crystal; symmetry; system; method; remark; result
initially bare diamond(100), with symmetric dimers (2×1), after adsorbing 7.9 HF per nm²; -; removal of one surface atom as CF4(g), 1.01 nm² cell; r2SCAN+rVV10; "not checked against measurements; an upper bound; r2SCAN+rVV10's magnetism here may be an artefact"; E_rem, lowest value among the sites found, any ligands sourced from the surface 8.37 eV
rs-AlN with 25 cation% Mg and 25 cation% Zr; -; stress-free, one quasi-random Al24Mg12Zr12N48 cell; PBEsol; the same calculation in r2SCAN+rVV10 missed its lab check; relative energy (wurtzite phase = 0) 51.5 meV per formula unit
reconstructed clean β-Si3N4(0001); -; one impact of a neutral 15 eV Ar atom, incident along the normal, on a line that passes 1.78 Å from N 0.8 Å below the top and 0.46 Å from Si 1.9 Å below the top, slab at 0 K, depths below the host's highest atom, negative above it; r2SCAN molecular dynamics; one trajectory, not a mean; "projectile depth d(t = 59.9 fs) 0.28 angstrom; projectile depth d(t = 76.7 fs) -0.26 angstrom; projectile depth d(t = 93.6 fs) -0.91 angstrom; projectile depth d(t = 107.6 fs) -1.51 angstrom; projectile depth d(t = 121.6 fs) -2.12 angstrom; projectile depth d(t = 135.7 fs) -2.73 angstrom"
Br-covered Ge(111) with one adatom bound to each topmost Ge; -; "etch step (*Ge)2GeBr2 → the surface without it + GeBr2(g) (GeBr2 leaving; once the site has reacted with 1 HBr), 1.25 nm² cell"; r2SCAN+rVV10; "this method missed its lab check on desorption; includes the relief of any strain from the step before; includes the strain of a crowded layer"; "reaction energy for infinitely separated products 0.40 eV; E_des of the gaseous product 0.49 eV"
CoCp(CO)2 adsorbed on Si-terminated CoSi2(111) precovered with 5.4 CH3 per nm²; -; 1.49 nm² cell; r2SCAN+rVV10//rev-vdW-DF2; "the same calculation in rev-vdW-DF2 missed its lab check on clean surfaces; the surface itself rearranges"; "E_ads (negative if bound) -1.25 eV; adsorption energy relative to that on the clean surface (positive = destabilized) 0.38 eV"
monoclinic HfO2; P21/c, no. 14; substitutional lutetium impurity at the hafnium site complexed with a substitutional tungsten impurity at the hafnium site, charge -1, spin 1, about C1 symmetry, nucleus: Lu with 7 O at 2.15 to 2.35 Å, part of the defect, 3.3 Å from the atom with the most spin; HSE06; the isotropic part lacks core polarization; "isotropic ¹⁷⁵Lu hyperfine coupling a 11.3 MHz; anisotropic ¹⁷⁵Lu hyperfine constant b (A∥ = a + 2b) 0.60 MHz"
amorphous indium-gallium oxide (3:1 In:Ga); -; "In atom (bonded to 6 O; 3.24 Å from the defect) at interstitial H (charge -1; as H on metal; nearest metals In at 1.9 Å, In at 2.0 Å, Ga at 2.7 Å, In at 3.2 Å and In at 3.2 Å)"; r2SCAN; "such values missed their lab check, which had only other elements; a learned potential made the glass; usually not the lowest form at this charge; includes a lasting rearrangement of the glass"; "¹¹⁵In quadrupolar coupling constant C_Q -93 MHz; quadrupolar asymmetry parameter η_Q 0.85"
the reaction Ru(chd)(CO)3* + O* → Ru(CO)3* + cyclo[CH(O)CH2CH2CHCHCH]* on Ru(10-11); -; chd: 1,3-cyclohexadiene; harmonic transition-state theory on optB88-vdW//rev-vdW-DF2; "the same calculation in rev-vdW-DF2 missed its lab check on barriers; only an estimate, as no saddle converged"; "log10 of the forward rate constant in site⁻¹ s⁻¹ at 200 °C and unit coverages -8.7; log10 of the forward rate constant in site⁻¹ s⁻¹ at 300 °C and unit coverages -4.9; log10 of the forward rate constant in site⁻¹ s⁻¹ at 400 °C and unit coverages -2.2"
4H-SiC; P63mc, no. 186; substitutional sulfur impurity at the carbon site complexed with a substitutional titanium impurity at the silicon site, 4H polytype, charge +1, spin 1/2, on the quasi-cubic site of C and the quasi-cubic site of Si, about Cs symmetry, nucleus: Si with 3 C at 1.84 to 1.85 Å and 1 S at 2.17 Å, 3.78 Å from the atom with the most spin, mean of 2 alike; r2SCAN on HSE06 geometries; "not fully relaxed; the isotropic part lacks core polarization"; "²⁹Si Fermi contact term -21.5 MHz; anisotropic part b of the silicon-29 hyperfine interaction (where A∥ = a + 2b) -1.67 MHz"
zinc-blende GaAs; F-43m; B on Ga's site next to Ga on As's site, charge +1, spin 1/2, about Cs symmetry, nucleus: Ga with 3 As at 2.44 to 2.47 Å and 1 Ga at 2.57 Å, 2.57 Å from the atom with the most spin, mean of 2 alike; HSE06; "probably depends on the cell's size; the isotropic part lacks core polarization"; "A_iso(⁶⁹Ga) 266 MHz; Ga-69 dipolar hyperfine constant A_dip (A∥ = A_iso + 2A_dip) 43.1 MHz"
reaction Al(acac)(CH3)* → Al(acac)* + CH3* on Al-terminated NiAl(100); -; acac: acetylacetonate; optB88-vdW//rev-vdW-DF2; this method puts whole depositions too far uphill; Δ_rE for separately adsorbed species 0.60 eV
ZrCp(NMe2)3 adsorbed on GaN(0001), with NH2 on three in four of the top Ga atoms and NH3 on the rest; -; coverage 0.95 per nm², intact; r2SCAN+rVV10; "not checked against measurements; the slab has an unscreened polarization field"; adsorption energy E_ads (negative = exothermic) -0.80 eV
amorphous-phase Ga2O3; -; "O atom (bonded to 3 Ga; 2.56 Å from the defect) (the higher in coupling of 2 such) at an O vacancy holding one H (charge +1; as H on metal; the missing O was bonded to 3 Ga; nearest metals Ga at 1.7 Å, Ga at 2.1 Å, Ga at 2.3 Å, Ga at 3.3 Å and Ga at 3.3 Å)"; LAK on r2SCAN geometries; "such values missed their lab check; a learned potential made the glass"; nuclear quadrupole coupling constant C_Q of ¹⁷O 5.23 MHz
silicon dangling bond back-bonded to three silicon atoms near the interface of HfO2 with Si(001); -; 0.7 Å into the Si from interface 2, the lower (001) face of Si against HfO2, total charge 0, reaction: Si-H → bare Si + H on a nearby anion; HISS + transition-state theory with a kT/h prefactor; "one path at one site in one model; the atom ends bonded to another, not bare; the same calculation in HSE06 missed its lab check"; "log10(k_rev/s⁻¹) with zero-point energy correction at 125 °C 1.1; log10(k_rev/s⁻¹) with zero-point energy correction at 400 °C 6.2"
amorphous In-Ga-Zn oxide (In:Ga:Zn = 2:3:1); -; "O atom (bonded to 3 Ga; 3.01 Å from the defect) at an O vacancy holding one H (charge +1; as H on metal; the missing O was bonded to 2 In and 2 Ga; nearest metals Ga at 1.9 Å, Ga at 2.2 Å, In at 2.4 Å, In at 2.4 Å and Zn at 3.5 Å)"; HSE06 on r2SCAN geometries; "such values missed their lab check; a learned potential made the glass"; nuclear quadrupole coupling constant C_Q of ¹⁷O 5.50 MHz
C-type Y2O3; -; substitutional nitrogen impurity at the oxygen site complexed with a substitutional nitrogen impurity at the oxygen site, charge +3, spin 1/2, about C1 symmetry, nucleus: N with 1 N at 1.18 Å and 3 Y at 2.42 to 2.78 Å, part of the defect, 1.18 Å from the atom with the most spin; r2SCAN on HSE06 geometries; -; "C_Q(¹⁴N) 4.96 MHz; N↑ − N↓ in the atom's Voronoi cell 0.422 electrons"